Relaxed structures from a DFT study of these cases:
- Mg in place of one Ru atom in the top plane of the Ru(10-11) surface
- Mg in place of one Ru atom 0.3 Å below the Ru(10-11) surface
- Mg in place of one Ru atom 2.3 Å below the Ru(10-11) surface
- Mg in place of one Ru atom 4.4 Å below the Ru(10-11) surface

They can include metastable forms, forms that only their symmetry keeps from distorting, and reference structures, such as a clean host or a free molecule. Many lattices were held, and may come from another functional. Learned potentials proposed many of the starting structures, and made any amorphous part.

A slab (1 Mg and 59 Ru atoms), relaxed in rev-vdW-DF2 with the first 20 atoms held:
60
Lattice="8.3445 0 0 -2.6488 7.9129 0 0 0 24.1" pbc="T T F"
Ru 7.756 1.501 5.5
Ru 5.557 3.083 5.5
Ru 3.358 4.666 5.5
Ru 1.16 6.248 5.5
Ru -1.039 7.831 5.5
Ru 4.023 0.952 5.843
Ru 1.825 2.535 5.843
Ru -0.374 4.117 5.843
Ru 5.772 5.7 5.843
Ru 3.573 7.283 5.843
Ru 5.997 1.376 7.556
Ru 3.798 2.958 7.556
Ru 1.6 4.541 7.556
Ru -0.599 6.123 7.556
Ru 5.547 7.706 7.556
Ru 2.264 0.827 7.899
Ru 0.066 2.41 7.899
Ru 6.212 3.992 7.899
Ru 4.013 5.575 7.899
Ru 1.814 7.158 7.899
Ru 4.239 1.252 9.62
Ru 2.038 2.832 9.616
Ru -0.159 4.417 9.62
Ru 5.987 5.997 9.616
Ru 3.787 7.581 9.616
Ru 0.509 0.708 9.965
Ru 6.651 2.286 9.961
Ru 4.451 3.868 9.957
Ru 2.255 5.448 9.957
Ru 0.057 7.033 9.961
Ru 2.478 1.12 11.662
Ru 0.276 2.705 11.663
Ru 6.43 4.298 11.665
Ru 4.228 5.874 11.664
Ru 2.035 7.461 11.665
Ru 7.098 0.579 12.015
Ru 4.882 2.163 12.024
Ru 2.694 3.742 12.022
Ru 0.501 5.316 12.024
Ru -1.704 6.914 12.015
Ru 0.711 0.987 13.76
Ru 6.869 2.577 13.753
Ru 4.677 4.164 13.752
Ru 2.465 5.756 13.752
Ru 0.264 7.331 13.753
Ru 5.33 0.452 14.078
Ru 3.122 2.026 14.064
Ru 0.931 3.603 14.065
Ru -1.262 5.197 14.078
Ru 4.879 6.777 14.071
Ru 7.335 0.901 15.734
Ru 5.071 2.459 15.743
Ru 2.978 4.136 15.75
Ru 0.723 5.589 15.743
Ru -1.472 7.241 15.734
Ru 3.601 0.278 16.036
Ru -0.879 3.501 16.036
Ru 5.351 5.063 16.02
Ru 3.104 6.68 16.02
Mg 1.449 2.012 16.561

A slab (1 Mg and 59 Ru atoms), relaxed in rev-vdW-DF2 with the first 20 atoms held:
60
Lattice="8.3445 0 0 -2.6488 7.9129 0 0 0 24.1" pbc="T T F"
Ru 7.756 1.501 5.5
Ru 5.557 3.083 5.5
Ru 3.358 4.666 5.5
Ru 1.16 6.248 5.5
Ru -1.039 7.831 5.5
Ru 4.023 0.952 5.843
Ru 1.825 2.535 5.843
Ru -0.374 4.117 5.843
Ru 5.772 5.7 5.843
Ru 3.573 7.283 5.843
Ru 5.997 1.376 7.556
Ru 3.798 2.958 7.556
Ru 1.6 4.541 7.556
Ru -0.599 6.123 7.556
Ru 5.547 7.706 7.556
Ru 2.264 0.827 7.899
Ru 0.066 2.41 7.899
Ru 6.212 3.992 7.899
Ru 4.013 5.575 7.899
Ru 1.814 7.158 7.899
Ru 4.239 1.251 9.621
Ru 2.042 2.837 9.626
Ru -0.16 4.416 9.621
Ru 5.987 5.995 9.611
Ru 3.785 7.58 9.611
Ru 0.511 0.71 9.96
Ru 6.652 2.288 9.962
Ru 4.451 3.864 9.957
Ru 2.251 5.447 9.957
Ru 0.058 7.034 9.962
Ru 2.481 1.13 11.665
Ru 0.284 2.711 11.665
Ru 6.412 4.285 11.681
Ru 4.231 5.878 11.657
Ru 2.029 7.44 11.681
Ru 7.093 0.584 12.006
Ru 4.893 2.155 12.023
Ru 2.7 3.75 12.022
Ru 0.491 5.324 12.023
Ru -1.698 6.911 12.005
Ru 0.717 0.996 13.734
Ru 4.654 4.176 13.746
Ru 2.483 5.739 13.745
Ru 6.874 2.583 13.755
Ru 0.268 7.337 13.755
Ru 4.874 6.77 14.042
Ru 5.321 0.453 14.075
Ru 3.106 2.033 14.086
Ru 0.943 3.59 14.086
Ru -1.259 5.189 14.075
Ru 7.287 0.894 15.734
Ru 5.164 2.496 15.739
Ru 0.729 5.688 15.739
Ru -1.464 7.193 15.734
Ru 3.569 0.349 16.037
Ru 1.3 1.805 16.024
Ru -0.801 3.495 16.037
Ru 5.273 5.143 16.04
Ru 3.204 6.632 16.04
Mg 2.838 3.941 16.36

A slab (1 Mg and 59 Ru atoms), relaxed in rev-vdW-DF2 with the first 20 atoms held:
60
Lattice="8.3445 0 0 -2.6488 7.9129 0 0 0 24.1" pbc="T T F"
Ru 7.756 1.501 5.5
Ru 5.557 3.083 5.5
Ru 3.358 4.666 5.5
Ru 1.16 6.248 5.5
Ru -1.039 7.831 5.5
Ru 4.023 0.952 5.843
Ru 1.825 2.535 5.843
Ru -0.374 4.117 5.843
Ru 5.772 5.7 5.843
Ru 3.573 7.283 5.843
Ru 5.997 1.376 7.556
Ru 3.798 2.958 7.556
Ru 1.6 4.541 7.556
Ru -0.599 6.123 7.556
Ru 5.547 7.706 7.556
Ru 2.264 0.827 7.899
Ru 0.066 2.41 7.899
Ru 6.212 3.992 7.899
Ru 4.013 5.575 7.899
Ru 1.814 7.158 7.899
Ru 4.231 1.249 9.628
Ru 2.046 2.842 9.626
Ru -0.159 4.409 9.628
Ru 5.982 5.996 9.603
Ru 3.787 7.576 9.603
Ru 0.508 0.706 9.971
Ru 6.652 2.284 9.956
Ru 4.455 3.87 9.966
Ru 2.255 5.453 9.966
Ru 0.054 7.032 9.956
Ru 2.501 1.127 11.65
Ru 0.275 2.729 11.649
Ru 6.429 4.281 11.674
Ru 4.233 5.88 11.678
Ru 2.019 7.455 11.673
Ru 7.065 0.559 11.98
Ru 4.902 2.168 12.023
Ru 2.694 3.742 12.032
Ru 0.501 5.336 12.023
Ru -1.711 6.876 11.981
Mg 0.715 0.992 13.728
Ru 6.848 2.604 13.77
Ru 4.683 4.166 13.765
Ru 2.465 5.762 13.765
Ru 0.297 7.319 13.77
Ru 5.368 0.457 14.091
Ru 3.157 2.054 14.114
Ru 0.947 3.644 14.114
Ru -1.27 5.235 14.091
Ru 4.855 6.744 14.081
Ru 7.336 0.932 15.79
Ru 5.132 2.48 15.768
Ru 2.906 4.036 15.767
Ru 0.724 5.653 15.768
Ru -1.444 7.252 15.79
Ru 3.59 0.32 16.033
Ru -0.835 3.504 16.033
Ru 5.327 5.096 16.05
Ru 3.142 6.668 16.049
Ru 1.401 1.944 16.108

A slab (1 Mg and 59 Ru atoms), relaxed in rev-vdW-DF2 with the first 20 atoms held:
60
Lattice="8.3445 0 0 -2.6488 7.9129 0 0 0 24.1" pbc="T T F"
Ru 7.756 1.501 5.5
Ru 5.557 3.083 5.5
Ru 3.358 4.666 5.5
Ru 1.16 6.248 5.5
Ru -1.039 7.831 5.5
Ru 4.023 0.952 5.843
Ru 1.825 2.535 5.843
Ru -0.374 4.117 5.843
Ru 5.772 5.7 5.843
Ru 3.573 7.283 5.843
Ru 5.997 1.376 7.556
Ru 3.798 2.958 7.556
Ru 1.6 4.541 7.556
Ru -0.599 6.123 7.556
Ru 5.547 7.706 7.556
Ru 2.264 0.827 7.899
Ru 0.066 2.41 7.899
Ru 6.212 3.992 7.899
Ru 4.013 5.575 7.899
Ru 1.814 7.158 7.899
Ru 4.23 1.253 9.619
Ru 2.055 2.838 9.589
Ru -0.16 4.433 9.589
Ru 5.991 5.991 9.619
Ru 3.795 7.591 9.629
Ru 0.496 0.67 9.943
Ru 6.624 2.265 9.943
Ru 4.456 3.879 9.965
Ru 2.252 5.448 9.973
Ru 0.064 7.04 9.965
Ru 2.512 1.112 11.679
Mg 0.285 2.716 11.692
Ru 6.402 4.319 11.679
Ru 4.242 5.87 11.67
Ru 2.018 7.47 11.67
Ru 7.069 0.55 12.011
Ru 4.911 2.171 12.022
Ru 2.731 3.774 12.04
Ru 0.512 5.371 12.039
Ru -1.702 6.93 12.023
Ru 0.726 0.987 13.802
Ru 6.848 2.586 13.801
Ru 4.684 4.166 13.78
Ru 2.463 5.743 13.758
Ru 0.262 7.348 13.779
Ru 5.324 0.445 14.089
Ru 3.116 2.036 14.087
Ru 0.959 3.653 14.143
Ru -1.259 5.186 14.087
Ru 4.875 6.774 14.088
Ru 5.132 2.484 15.749
Ru -1.475 7.24 15.75
Ru 7.318 0.893 15.75
Ru 2.939 4.078 15.779
Ru 0.732 5.664 15.779
Ru 3.57 0.339 16.049
Ru 5.334 5.078 16.049
Ru 3.118 6.655 16.046
Ru 1.375 1.916 16.063
Ru -0.822 3.494 16.062
